When the hydrogen–fluorine complex (H(i)–F(O)) in β-Ga2O3 (C2/m, no. 12) (charge 0, on the O site with 3 Ga at 1.84 to 1.94 Å, atom: Ga with 1 H at 1.61 Å, 3 O at 1.86 to 1.89 Å and 1 F at 2.08 Å, 1.6 Å from the defect) is calculated with r2SCAN, the QTAIM atomic charge of Ga in the ground state is 1.81 e and the Bader charge difference Δq of Ga (defective minus pristine crystal) is -0.10 e.
We ran HSE06 on a substitutional oxygen atom (O(C)) in diamond (C) (charge -1, spin 1/2, about Cs symmetry, nucleus: C with 4 C at 1.47 to 1.55 Å, 1.47 Å from the atom with the most spin, mean of 2 alike) and found that its ¹³C Fermi contact term a is -24.8 MHz, its b(¹³C) (where A∥ = a + 2b) is 0.97 MHz, its Voronoi spin population of the atom is -0.006 electrons, its s-orbital spin population in the atom's PAW sphere is -0.004 electrons and its p contribution to the site's PAW-sphere spin magnetisation is -0.016 electrons.
When tricarbonyl(2,3-dimethylbutadiene)ruthenium adsorbed on bare Ru(0001) (coverage 0.99 per nm², intact) is calculated with r2SCAN+rVV10 (remark: this method missed its lab check; at best metastable, as a reacted form is lower in r2SCAN+rVV10), the ΔE_ads (negative means binding) is -4.14 eV.
When H_i point defect near the interface of a-HfO2 on a-SiO2 (amorphous HfO2 layer, 5.5 Å away from interface 2, bonded to 1 oxygen when the charge is +2 and to 3 hafnium when it is -1) is calculated with r2SCAN (remark: one site in one model; one charge is only metastable; the glass itself may hold the carrier; the H stays a proton, with its electrons on the stack's own atoms; the same calculation in HSE06 missed its lab check), the defect level (+1/0) above EV of a-HfO2 is 5.10 eV.